cubic RbCl (Pm-3m, cubic)
functional: AFQMC on cohesion (with the RPA's size correction)
cohesive energy by AFQMC: 3.33 eV per atom
share of the cohesive energy that comes from correlation: 28 %
measured: RbCl (Fm-3m): cohesive energy 151.6 kcal/mol